First-principles data

YInOSe2 (space group P4/nmm) was studied in r²SCAN (remark: doubtful), where its hole mass (harmonic mean over directions) equals 0.565 m_e.

Within WC, K₂Al₂SeS₃ (space group #1) is found to have a hole mass (harmonic mean over directions) of 2.496 m_e and an energy of mixing from KAlS2 and KAlSe2 in the C2 structure of -1.484 meV/atom.

Within GGA-PBEsol, Na2TlInF6 (space group R3) (remark: doubtful) is found to have a hole mass (harmonic mean over directions) of 3.131 m_e.

AgCdICl₂ (space group #8) was studied in GGA-PBEsol (remark: doubtful), where its hole mass (harmonic mean over directions) equals 0.823 m_e.

Within SCAN, CdIn2SnO6 (space group R-3) (remark: doubtful) is found to have a hole mass (harmonic mean over directions) of 1.680 m_e.

Within GGA-PBEsol, CsBeAs (space group #129) is found to have a hole mass (harmonic mean over directions) of 0.212 m_e, a shear modulus (Hill average) of 11.66 GPa, a Young's modulus (Hill average) of 25.76 GPa, an energy relative to the C2/m structure of 97.24 meV/atom and a longitudinal speed of sound in a polycrystal of 2.363 km/s.

Within vdW-DF3-opt2, RbBaHgSb (space group #216) is found to have a hole mass (harmonic mean over directions) of 0.409 m_e, a shear modulus (Hill average) of 15.37 GPa, a Young's modulus (Hill average) of 38.15 GPa, an elastic constant C11 of 40.37 GPa and an elastic constant C12 of 16.65 GPa.

PbSi5C6 (space group Pmm2) was studied in DFT-LDA, where its hole mass (harmonic mean over directions) equals 0.693 m_e, its shear modulus (Hill average) equals 159.7 GPa, its Young's modulus (Hill average) equals 380.7 GPa, its Poisson's ratio (Hill average) equals 0.192 and its longitudinal speed of sound in a polycrystal equals 8.979 km/s.

Zn₃Al₂Se₆ (space group #146) was studied in r²SCAN, where its hole mass (harmonic mean over directions) equals 0.905 m_e.

Within mTASK, Fr₂NaGaF₆ (space group #225) (remark: doubtful) is found to have a hole mass (harmonic mean over directions) of 3.888 m_e.

HgAlSCl (space group #156) was studied in vdW-DF3-opt2, where its hole mass (harmonic mean over directions) equals 0.629 m_e.

BeAg₂I₄ (space group #121) was studied in mBJ, where its hole mass (harmonic mean over directions) equals 0.879 m_e.

BaSrSe₂O₈ (space group #148) was studied in GGA-PBEsol, where its hole mass (harmonic mean over directions) equals 2.692 m_e, its shear modulus (Hill average) equals 18.58 GPa, its Young's modulus (Hill average) equals 48.86 GPa, its elastic constant C11 equals 72.12 GPa and its elastic constant C12 equals 38.92 GPa.

TiO₃ (space group #63) was studied in rVV10 (remark: doubtful), where its hole mass (harmonic mean over directions) equals 3.434 m_e.

Au₃NbSeS₂Te (space group #8) was studied in r²SCAN, where its hole mass (harmonic mean over directions) equals 0.435 m_e, its highest zone-centre vibration of the computed cell equals 377.9 cm⁻¹ and its energy of mixing from Au3NbSe3Te and Au3NbS3Te in the R3m structure equals -1.359 meV/atom.

Within r²SCAN+D3(BJ), Ca₂OsO₆ (space group #147) is found to have a hole mass (harmonic mean over directions) of 2.235 m_e.

LuScGe₂O₇ (space group #5) was studied in optB88-vdW, where its hole mass (harmonic mean over directions) equals 2.568 m_e.

Ca₃MoO₆ (space group #148) was studied in HSE12s (remark: doubtful), where its hole mass (harmonic mean over directions) equals 3.688 m_e.

InAl₂P₂Sb (space group #8) was studied in LAK (remark: doubtful), where its hole mass (harmonic mean over directions) equals 0.271 m_e.

NaMgBN₂ (space group #119) was studied in GGA-PBEsol, where its hole mass (harmonic mean over directions) equals 1.422 m_e, its shear modulus (Hill average) equals 14.12 GPa, its Young's modulus (Hill average) equals 39.74 GPa, its elastic constant C11 equals 83.61 GPa and its elastic constant C12 equals 74.15 GPa.

Li3NbSeTe3 (space group R3m) was studied in AM05 (remark: doubtful: the gap is so narrow that the bands may be inverted), where its hole mass (harmonic mean over directions) equals 0.256 m_e.

Within DFT-LDA, CsHTe (space group P21/m) is found to have a hole mass (harmonic mean over directions) of 0.707 m_e.

Ca₆S₅Se (space group #12) was studied in GGA-PBEsol, where its hole mass (harmonic mean over directions) equals 0.458 m_e, its shear modulus (Hill average) equals 40.61 GPa, its Young's modulus (Hill average) equals 99.31 GPa, its Poisson's ratio (Hill average) equals 0.223 and its longitudinal speed of sound in a polycrystal equals 6.257 km/s.

Within r²SCAN+D4, MgCdZn₂S₄ (space group #8) is found to have a hole mass (harmonic mean over directions) of 0.494 m_e.

Rb₂TeF₄Br₂ (space group #139) was studied in DFT-LDA, where its hole mass (harmonic mean over directions) equals 0.465 m_e.

Within PBEsol+D3(BJ), Al₅As₄Sb (space group #44) is found to have a hole mass (harmonic mean over directions) of 0.337 m_e.

Within r²SCAN, BaSrPCl (space group #160) (remark: doubtful) is found to have a hole mass (harmonic mean over directions) of 1.046 m_e.

MgZn2SSeTe (space group P1) was studied in DFT-LDA (remark: doubtful), where its hole mass (harmonic mean over directions) equals 0.582 m_e.

Within TASK, Cs₂Mg₂Si₂O₇ (space group #162) (remark: doubtful) is found to have a hole mass (harmonic mean over directions) of 1.144 m_e.

Within r²SCAN, MgAl₂Se₄ (space group #66) (remark: doubtful) is found to have a hole mass (harmonic mean over directions) of 0.791 m_e.

Cs₂Zn₂AsP (space group #12) was studied in r²SCAN, where its hole mass (harmonic mean over directions) equals 0.182 m_e, its highest zone-centre vibration of the computed cell equals 316.6 cm⁻¹ and its energy of mixing from CsZnP and CsZnAs in the P63/mmc structure equals 1.738 meV/atom.

Ru₃As₇P₅ (space group #1) was studied in r²SCAN (remark: doubtful), where its hole mass (harmonic mean over directions) equals 0.503 m_e.